First-principles data

[LDA] NbW2S4Se2 [P-3m1, no. 164]: density of states within about 0.2 eV of the Fermi level = 0.461 states/eV per atom
[r²SCAN] NiCuSn8 [C222]: density of states within about 0.2 eV of the Fermi level = 0.369 states/eV per atom
[r²SCAN] CdY [Pm-3m, no. 221]: density of states within about 0.2 eV of the Fermi level = 0.846 states/eV per atom, mean Fermi velocity = 4.265 10⁵ m/s, shear modulus (Hill average) = 32.23 GPa, Young's modulus (Hill average) = 82.45 GPa, elastic constant C11 = 85.76 GPa, elastic constant C12 = 50.49 GPa
[GGA-PBEsol] Al4N2AsBi [P3m1, no. 156], at 10 GPa: density of states within about 0.2 eV of the Fermi level = 0.265 states/eV per atom
[GGA-PBEsol] 211 MAX phase Ti2AlC, -1% uniaxial strain along [0001]: density of states within about 0.2 eV of the Fermi level = 0.328 states/eV per atom, energy relative to the unstrained cell = 1.121 meV/atom, uniaxial stress, positive in tension = -2.693 GPa
[AM05] In4Sb3Se [Pmm2, no. 25]: density of states within about 0.2 eV of the Fermi level = 0.460 states/eV per atom
[PBEsol+SOC] NaAg2GeSi [I4mm, no. 107], on the lattice of SrAg2GeSi: density of states within about 0.2 eV of the Fermi level = 0.440 states/eV per atom
[GGA-PBEsol] MoRu3 [Pmm2, no. 25], -1% uniaxial strain along [010]: density of states within about 0.2 eV of the Fermi level = 0.889 states/eV per atom, mean Fermi velocity = 4.613 10⁵ m/s, energy relative to the unstrained cell = 2.469 meV/atom, uniaxial stress, positive in tension = -5.609 GPa
[HISS] MnCo2Ir2ZnGa2 [P4mm, no. 99]: density of states within about 0.2 eV of the Fermi level = 0.203 states/eV per atom, spin polarisation near the Fermi level = -16.79 %, largest spin moment on one atom = 4.266 μB
[rev-vdW-DF2] HfZrTaS6 [P3m1, no. 156]: density of states within about 0.2 eV of the Fermi level = 0.300 states/eV per atom
[HSE] Co2Pt2Ni3 [C2/m], +2.4% uniaxial strain along [010], other dimensions held (remark: doubtful: it relaxed to a cell whose proportions differ from the given one's by over 8%): density of states within about 0.2 eV of the Fermi level = 0.281 states/eV per atom, spin polarisation near the Fermi level = -19.62 %, largest spin moment on one atom = 2.375 μB, energy relative to the unstrained cell = 4.757 meV/atom, uniaxial stress, positive in tension = 4.881 GPa
[LDA] Mg4Rh2PtAu [R-3m, no. 166]: density of states within about 0.2 eV of the Fermi level = 0.190 states/eV per atom